Relaxed structures from a DFT study of these cases:
- H2 adsorbed on wurtzite CoO(0001) with 5.7 bridging OH per nm² (a model of cobalt's native oxide), carrying the product of O-H* + Mo(NMe2)4 → O-Mo(NMe2)3* + HNMe2
- the reaction Mo(NMe2)3* + H2 → MoH(NMe2)2* + HNMe2 on wurtzite CoO(0001) with 5.7 bridging OH per nm² (a model of cobalt's native oxide), carrying the product of O-H* + Mo(NMe2)4 → O-Mo(NMe2)3* + HNMe2

They can include metastable forms and reference structures, such as a clean host or a free molecule. Learned potentials proposed many of the starting structures, and made any amorphous part.

A slab (C4Co48H28MoN2O56), relaxed in r2SCAN+rVV10 with the first 40 atoms held:
139
Lattice="12.7368 0 0 -6.3684 11.0304 0 0 0 27.5" pbc="T T F"
H 1.754 0.906 6.001
H 8.122 0.905 6.001
H 0.161 3.662 6
H 6.529 3.664 6.001
H -1.429 6.42 6.001
H 4.937 6.42 6.001
H -3.023 9.176 6.001
H 3.343 9.178 6.001
O 1.616 0.842 6.953
O 7.983 0.842 6.953
O 4.662 0.851 7.036
O 11.029 0.853 7.035
O 0.023 3.598 6.952
O 3.07 3.609 7.035
O 6.391 3.6 6.953
O 9.437 3.61 7.036
O -1.568 6.356 6.953
O 1.477 6.366 7.036
O 4.799 6.357 6.953
O 7.845 6.368 7.035
O -3.161 9.113 6.953
O -0.115 9.124 7.035
O 3.206 9.114 6.953
O 6.253 9.126 7.036
Co -0.131 1.685 7.573
Co 6.238 1.686 7.574
Co -1.722 4.443 7.574
Co 4.645 4.444 7.574
Co -3.314 7.199 7.574
Co 3.053 7.201 7.574
Co -4.906 9.958 7.574
Co 1.46 9.959 7.574
Co 3.228 1.888 7.74
Co 9.595 1.89 7.74
Co 1.635 4.645 7.739
Co 8.002 4.647 7.74
Co 0.044 7.403 7.741
Co 6.411 7.405 7.74
Co -1.55 10.16 7.74
Co 4.818 10.162 7.739
O 6.313 1.769 9.523
O -0.057 1.863 9.55
O 4.761 4.532 9.509
O -1.62 4.6 9.539
O 3.154 7.288 9.507
O -3.252 7.383 9.512
O 1.556 10.054 9.514
O -4.865 10.184 9.528
O 3.229 1.795 9.714
O 9.511 1.914 9.694
O 1.602 4.523 9.673
O 7.97 4.658 9.703
O 0.043 7.326 9.696
O 6.359 7.413 9.695
O -1.539 10.088 9.704
O 4.731 10.171 9.684
Co 7.923 0.866 10.137
Co 6.365 3.621 10.118
Co 4.753 6.378 10.123
Co -1.64 6.464 10.131
Co 3.144 9.121 10.135
Co -3.251 9.242 10.084
Co 1.538 0.982 10.236
Co 11.1 0.99 10.345
Co -0.052 3.689 10.277
Co 6.322 9.266 10.338
Co 4.8 0.88 10.437
Co 3.211 3.647 10.37
Co 9.557 3.752 10.407
Co 1.625 6.344 10.364
Co 7.945 6.504 10.38
Co 0.04 9.152 10.396
O 8 0.662 12.041
O 6.486 3.417 12.022
O 4.839 6.195 12.025
O 3.234 8.959 12.039
O -3.315 9.301 12.004
O -1.761 6.531 12.051
O 1.567 1.066 12.203
O -0.043 3.715 12.247
O 11.013 1.033 12.327
O 1.663 6.494 12.326
O 6.242 9.315 12.331
O 3.35 3.596 12.351
O 9.547 3.813 12.41
O 7.881 6.562 12.377
O 0.076 9.097 12.401
O 4.828 0.786 12.456
Co 1.718 4.595 12.614
Co -4.846 10.223 12.701
Co 6.532 1.671 12.846
Co 5.025 4.449 12.816
Co -3.231 7.525 12.802
Co -0.074 1.911 12.863
Co 9.337 1.897 12.872
Co 7.818 4.642 12.864
Co -1.547 4.782 12.89
Co -0.06 7.203 12.873
Co 3.373 7.22 12.853
Co 6.167 7.404 12.852
Co -1.642 9.912 12.883
Co 1.765 9.956 12.867
Co 4.553 10.175 12.869
Co 3.213 1.791 13.049
O 7.915 1.989 14.259
O 6.391 4.729 14.257
O -0.658 5.922 14.273
O 4.761 7.476 14.262
O -2.305 8.558 14.267
O 3.153 10.249 14.275
O -4.013 10.537 14.49
O 0.057 1.697 14.827
H 7.788 2.761 14.823
H 6.257 5.504 14.815
H -1.731 8.032 14.836
H 4.629 8.241 14.833
H -3.505 9.747 14.789
H -0.019 5.53 14.877
H 3.04 11.007 14.86
N 3.218 1.982 15.103
H 2.251 3.864 15.144
H 4.022 3.944 15.134
H 6.769 9.235 15.231
H 4.549 0.351 15.338
H 5.328 1.946 15.318
C 3.159 3.389 15.529
Mo 1.434 0.917 15.583
C 4.444 1.389 15.658
C 6.76 9.263 16.322
H 3.166 3.473 16.62
H 7.401 8.447 16.689
H 5.735 9.05 16.656
H 4.433 1.423 16.755
N -5.549 10.558 16.825
H 1.769 1.694 17.053
C -5.686 10.603 18.27
H 6.001 10.457 18.562
H 1.019 0.527 18.661
H -5.103 9.801 18.743
